Simulation summary

HfCl4 adsorbed on a full inhibitor layer of phenol (bound by phenol → C6H5O* + ½ H2; 2.7 per nm²), less one molecule per cell, on bare W(110) (1.48 nm² cell) was studied in r2SCAN+rVV10, where its shortest distance from the molecule's Hf to the surface's W equals 2.89 Å, its height of the precursor's Hf above the undisturbed layer's top heavy atom equals 0.2 Å and its net Bader charge of the adsorbed molecule equals -0.64 e.